Simulation summary

crystal & space group & case & functional & remark & magnetization M [Bohr magnetons per atom] & experiment \\
\hline
CuAl2-type iron digermanide & - & -2.4% uniaxial strain parallel to [001] & PBEsol+SOC & - & 0.40 & - \\
MnNiPdO$_{6}$ (manganese nickel palladium oxide) & P312, trigonal & - & HSE06 & - & 0.33 & - \\
VInSbF6 & P3 & +1% biaxial strain in the (0001) plane & r2SCAN+rVV10 & - & 0.33 & - \\
Mn$_{3}$Ga intermetallic & Fm-3m, cubic & - & LDA & - & 0.03 & Mn3Ga (cubic D0_3, Fm-3m): saturation moment per atom 0.133 μB (film, 300 K, on V-buffered MgO, possible atomic disorder) \\
CoCu$_{2}$SiS$_{4}$ & Pc, monoclinic & - & r2SCAN & not the ground state & 0.38 & - \\
CoPd$_{2}$Al$_{3}$ intermetallic & P4/mmm, tetragonal & - & LDA+SOC & - & 0.06 & - \\
WIrTiAl intermetallic & F-43m, cubic & - & MS2 & - & 0.35 & - \\
Fe2Co3Ge & P-3m1 & - & r2SCAN & - & 1.83 & - \\
La2Ni2O3N & Fmmm & - & HSE06 & - & 0.12 & - \\
Hf2MnVPt4 & Cmmm & on the lattice of Mo2MnVPt4 & r2SCAN & - & 0.70 & - \\
B19 AuTi martensite & - & ε$_{biax}$ = +1% in the (001) plane & rVV10 & - & 0.45 & - \\
Sc3CoIn2 & P4/mmm & +1.2% biaxial strain in the (110) plane & PBEsol+SOC & - & 0.05 & - \\